{"compound": "the reaction 2 MoOCl3(g) + 4 HI(g) → Mo(s) + MoO2Cl2(g) + 2 I2(g) + 4 HCl(g)", "method": "optB88-vdW//rev-vdW-DF2", "remark": "this method missed its lab check, putting depositions too far uphill", "electronic reaction energy [eV]": 0.58, "reaction free energy with each gas at 1 bar (200 °C) [eV]": 0.47, "reaction free energy with each gas at 1 bar (300 °C) [eV]": 0.42, "reaction free energy with each gas at 1 bar (400 °C) [eV]": 0.38}
{"compound": "the reaction Ru(C2H5)Cp(CO)2(g) + 5 NH3(g) → Ru(s) + C2H4(g) + 5 HCN(g) + 2 CO(g) + 8 H2(g)", "method": "r²SCAN+rVV10//rev-vdW-DF2", "remark": "this method missed its lab check, putting depositions too far uphill", "electronic reaction energy [eV]": 14.14, "reaction free energy with each gas at 1 bar (200 °C) [eV]": 5.56, "reaction free energy with each gas at 1 bar (300 °C) [eV]": 4.20, "reaction free energy with each gas at 1 bar (400 °C) [eV]": 2.81}
{"compound": "the reaction Rh(C2H4)2(acac)(g) + 23/2 O3(g) → Rh(s) + 2 C2H4(g) + 5 CO2(g) + 23/2 O2(g) + 7/2 H2O(g)", "system": "acac: acetylacetonate", "method": "RPBE//rev-vdW-DF2", "remark": "this method missed its lab check, putting depositions too far uphill", "electronic reaction energy [eV]": -40.50, "reaction free energy with each gas at 1 bar (200 °C) [eV]": -47.06, "reaction free energy with each gas at 1 bar (300 °C) [eV]": -48.43, "reaction free energy with each gas at 1 bar (400 °C) [eV]": -49.78}